Simulation summary

crystal  space group  system  theory  result
Ba2TiTaO6  Fm-3m  4.5 GPa  PBEsol+DMFT  maximum PM-phase persistent d-shell moment 0.312 Bohr magnetons; max. instantaneous d moment 1.302 Bohr magnetons; quasiparticle mass enhancement factor m*/mb 1.483
Ni3InSn3  Cm  cell parameters taken from Ni3PdSn3  PBEsol  average distance from each atom to its closest neighbor 2.522 Å; ⟨dNN⟩ (In site, 9-fold coordination) 2.781 Å